orthorhombic Ta5Au [No. 65]; PBEsol (remark: without LO-TO splitting); highest phonon wavenumber at q = 0 (without LO–TO splitting): 178 cm^-1
monoclinic NaSnF2Br(010) slab [No. 11], d_slab = 6.1 Å; MVS; computed band-gap energy: 4.18 eV
rock-salt titanium carbide [No. 225], As replacing Ti, 1-in-16 replacement; r²SCAN-L; electronic density of states near the Fermi level (within about 0.4 eV): 0.214 states/eV per atom
Ag2ZnSnS4 [I-42m], I substituting for S, 1 in 16; HSE06 (remark: doubtful: it includes the strain energy of another functional's geometry); substitution energy: 1.22 eV
orthorhombic Lu2ZrO5(001) slab [No. 63], d_slab = 16.1 Å; HSE06; computed band-gap energy: 4.46 eV
Sc5HfZn6, (010) film, about 14 Å thick ({110} on the underlying cubic axes), with Y for the outermost Sc; r2SCAN; electronic density of states near the Fermi level (within about 0.2 eV): 0.909 states/eV per atom
orthorhombic Sr3Pt4Zn4 [No. 71], neutral Zn monovacancy (3-fold site), supercell size: 33 atoms, reference: pure elements; PBEsol; defect formation enthalpy ΔH_f: 1.37 eV
hexagonal Sr7Au3 [No. 186], Ba replacing Sr (site 1 of 3), dopant: Ba, 7.14%; HSEsol; electronic density of states near the Fermi level (within about 0.4 eV): 0.662 states/eV per atom
TaPdZn2 [P4/mmm], (110) surface, 8.1 Å film; r²SCAN+SOC; work function φ: 4.51 eV
WMo2VTe8 [P-6m2], neutral V-on-Te antisite (site 1 of 4), 36-atom cell, from the pure elements; rVV10 (remark: doubtful: this method may have relaxed the cell to another structure than the given one); defect formation enthalpy ΔH_f: 2.95 eV
hexagonal Mg2PdAl(11-20) slab [No. 194], d_slab = 10.9 Å; vdW-DF-C09; work function φ: 3.90 eV
Zr4RuN2 [Cmcm], Ti substituting for Zr (next to 2 N and 2 Ru), 1 in 16; HSE06; electronic density of states near the Fermi level (within about 0.4 eV): 0.352 states/eV per atom